Au<sub>2</sub>Sb<sub>3</sub>Xe<sub>2</sub>F<sub>19</sub> (space group P-1), (010) surface, half a layer of F termination above Xe, from the bulk band edges by r2SCAN+rVV10 → electron affinity 7.02 eV
NbSr<sub>3</sub>NaO<sub>6</sub> (space group R-3c), (11-20) surface, 2 Sr termination above 2 O, from the bulk band edges by HSE → electron affinity -0.42 eV
Zn<sub>2</sub>CuCa<sub>2</sub>P<sub>3</sub> (space group P6<sub>3</sub>/mmc), (0001) surface, Zn termination above P, from the bulk band edges by HSE → electron affinity 3.12 eV
lithium rhenate(VII) (space group P-1), (001) surface, 3 O termination above Li, from the bulk band edges by r²SCAN → electron affinity 3.98 eV
vivianite (Fe<sub>3</sub>(PO<sub>4</sub>)<sub>2</sub>·8H<sub>2</sub>O), (20-1) surface, 2 H termination above 2 O, 2 H, 2 O and P, from the bulk band edges by HSE → electron affinity 0.88 eV
Cd<sub>3</sub>MgTe<sub>4</sub> (space group P-43m), (110) surface, Cd<sub>2</sub>Te<sub>2</sub> termination above MgCdTe<sub>2</sub>, from the bulk band edges by r2SCAN+rVV10 → electron affinity 4.12 eV
Ruddlesden-Popper TiYNaO<sub>4</sub> (space group Pbcm), (100) surface, Na termination above O, from the bulk band edges by HSE → electron affinity 1.60 eV
RhLi<sub>3</sub>H<sub>6</sub> (space group Pnma), (100) surface, Li termination above LiH<sub>2</sub>, from the bulk band edges by HSE → electron affinity 2.58 eV
FeAl3 (space group P42/mnm), (101) surface, ending in Fe over Al, from the bulk band edges by r²SCAN → electron affinity 4.66 eV
Rb<sub>2</sub>GeS<sub>3</sub> (space group C2/m), (001) surface, S termination above Rb, from the bulk band edges by HSE → electron affinity 2.23 eV
hardystonite (ZnCa<sub>2</sub>Si<sub>2</sub>O<sub>7</sub>), (101) surface, O (out of 3 O) termination above Ca, 2 O (out of 3 O) and Si, from the bulk band edges by HSE → electron affinity 1.52 eV
Zr<sub>3</sub>PbO<sub>8</sub> (space group I-42m), (112) surface, 2 O termination above O, from the bulk band edges by HSE → electron affinity 4.23 eV